{"formula": "tetragonal LaMgRhSi₂", "sg": "No. 119", "xc": "r²SCAN", "second-order elastic constant C11 [GPa]": 165, "second-order elastic constant C12 [GPa]": 84.0, "second-order elastic constant C13 [GPa]": 72.6, "second-order elastic constant C33 [GPa]": 190, "second-order elastic constant C44 [GPa]": 78.0, "second-order elastic constant C66 [GPa]": 69.7}
{"formula": "monoclinic C₉H₁₃Cl₂NO₂", "sg": "No. 4", "xc": "r²SCAN+rVV10", "2p orbital population per N atom (occupied states)": 3.3, "occupied N 2p band center relative to the valence band maximum [eV]": -4.53, "3p orbital population per Cl atom (occupied states)": 5.0, "occupied Cl 3p band center relative to the valence band maximum [eV]": -2.81}
{"formula": "monoclinic NiRh₆Pt", "sg": "No. 12", "xc": "r²SCAN", "Ni 3d PDOS at EF (states/eV/Ni atom)": 1.29, "Rh 4d PDOS at EF (states/eV/Rh atom)": 1.26, "Pt 5d PDOS at EF (states/eV/Pt atom)": 1.01}
{"formula": "cubic Ni₄CoFeS₈", "sg": "No. 216", "xc": "r²SCAN", "volume per atom [Å3/atom]": 15.7}
{"formula": "AgPdF6", "sg": "Cc", "xc": "r²SCAN", "4d orbital population per Ag atom (occupied states)": 9.3, "occupied Ag 4d band center relative to the valence band maximum [eV]": -2.28, "4d orbital population per Pd atom (occupied states)": 7.6, "occupied Pd 4d band center relative to the valence band maximum [eV]": -3.61, "2p orbital population per F atom (occupied states)": 5.5, "occupied F 2p band center relative to the valence band maximum [eV]": -3.13}
{"formula": "tetragonal Ca₂RhIr₃Ga₄", "sg": "No. 115", "case": "193Ir Mössbauer spectrum", "xc": "r²SCAN", "mean IS (vs. metallic Ir) [mm/s]": 0.75}
{"formula": "monoclinic Y₂Mg₂Cu₃", "sg": "No. 12", "xc": "r²SCAN", "CIE 1976 lightness": 79, "CIE 1976 a* coordinate": 1, "b* coordinate in CIELAB colour space": 4, "C* value in CIELAB color space": 4}
{"formula": "hexagonal Hf₃Zr₃GeSb₂", "sg": "No. 189", "xc": "r²SCAN", "volume per atom [Å3/atom]": 21.5}
{"formula": "ScWC2", "sg": "P63/mmc", "xc": "r²SCAN", "product of resistivity and electron mean free path along the least favourable axis [×10⁻¹⁶ Ω m²]": 20.2}
{"formula": "cubic Mn₂FeRu", "sg": "No. 216", "xc": "r²SCAN", "magnetic moment [μ_B/atom]": 0.00}
{"formula": "tetragonal CdBi₂", "sg": "No. 139", "xc": "r²SCAN+rVV10", "optical absorption per unit volume of a small spherical particle in water between 400 and 700 nm [μm²/μm³]": 19, "optical absorption per unit volume of a small spherical particle in water between 700 and 1350 nm [μm²/μm³]": 2.4}
{"formula": "CrP2O6", "sg": "C2/c", "xc": "r²SCAN+U", "hole effective mass at 18° from [101] [m_e]": 18, "mh* along [10−1] [m_e]": 34}
{"formula": "rhombohedral Mn(SO₄)₂", "sg": "No. 146", "xc": "r²SCAN+U", "CBM effective mass [m_e]": 9.40}
{"formula": "tetragonal Mg₃Ag₂Bi", "sg": "No. 123", "xc": "r²SCAN", "dNN(Mg–Ag) [angstrom]": 2.86, "dNN(Mg–Bi) [angstrom]": 3.35}
{"formula": "rhombohedral Sc₆TeO₁₂", "sg": "No. 148", "xc": "r²SCAN shifted to the HSE06 gap", "lowest photon energy with direct absorption coefficient α_dir ≥ 1 μm⁻¹ [eV]": 5.42, "calculated excess of the optical onset over the energy gap [eV]": 0.01, "lowest photon energy with direct absorption coefficient α_dir ≥ 10 μm⁻¹ [eV]": 6.28, "direct contribution to the absorption coefficient at 589 nm [per μm]": 0.00, "ideal solar cell efficiency η (thickness L = 0.5 μm, direct absorption) [%]": 0.0}
{"formula": "monoclinic Sc₂TiNbN₄", "sg": "No. 10", "xc": "r²SCAN", "average Bader volume of Sc [Å^3]": 8.5, "average Bader volume of Ti [Å^3]": 8.1, "average Bader volume of Nb [Å^3]": 10.9, "average Bader volume of N [Å^3]": 12.2}
{"formula": "ScNiZn4", "sg": "C2/m", "xc": "r²SCAN", "real part of the dielectric function at 633 nm": -8.2, "Im(ε) at 633 nm": 19}
{"formula": "trigonal KNaUF₆", "sg": "No. 147", "xc": "r²SCAN+U", "3p orbital population per K atom (occupied states)": 6.0, "occupied K 3p band center relative to the valence band maximum [eV]": -12.04, "6d orbital population per U atom (occupied states)": 1.1, "occupied U 6d band center relative to the valence band maximum [eV]": -5.46, "5f orbital population per U atom (occupied states)": 2.5, "occupied U 5f band center relative to the valence band maximum [eV]": -0.97}
{"formula": "monoclinic K₃LaCe₂S₆", "sg": "No. 12", "xc": "r²SCAN+rVV10", "energy separation to the next valence band of the same spin [eV]": 0.00, "separation of the valence-band edges of the two spin channels [eV]": 2.09}
{"formula": "hexagonal Ti₄GaPN₂", "sg": "No. 187", "xc": "r²SCAN", "plasma frequency [eV]": 2.84, "rms Fermi velocity ⟨v_F²⟩^(1/2) [×10⁵ m/s]": 3.53, "ρλ [×10⁻¹⁶ Ω m²]": 22.5, "lowest Drude plasma frequency [eV]": 2.82, "plasma frequency along the direction where it is highest [eV]": 2.87, "ρλ along the most favorable axis [×10⁻¹⁶ Ω m²]": 21.8}
{"formula": "tetragonal Mg₂Co₂Ga", "sg": "No. 127", "xc": "r²SCAN", "E_form [eV per atom]": -0.07}
{"formula": "triclinic C₈H₁₈N₁₀S₂", "sg": "No. 2", "xc": "r²SCAN+rVV10 shifted to the HSE06 gap", "calculated excess of the optical onset over the energy gap [eV]": 0.01, "lowest photon energy with direct absorption coefficient α_dir ≥ 10 μm⁻¹ [eV]": 3.56, "direct contribution to the absorption coefficient at 589 nm [per μm]": 0.00, "ideal solar cell efficiency η (thickness L = 0.5 μm, direct absorption) [%]": 2.0}
{"formula": "orthorhombic LuYS₃", "sg": "No. 63", "xc": "r²SCAN", "VB1–VB2 splitting [eV]": 0.34}
{"formula": "Ba2LuBiO6", "sg": "R-3", "xc": "r²SCAN", "6s orbital population per Bi atom (occupied states)": 0.9, "occupied Bi 6s band center relative to the valence band maximum [eV]": -8.44, "6p orbital population per Bi atom (occupied states)": 1.1, "occupied Bi 6p band center relative to the valence band maximum [eV]": -3.85, "2p orbital population per O atom (occupied states)": 5.1, "occupied O 2p band center relative to the valence band maximum [eV]": -1.60}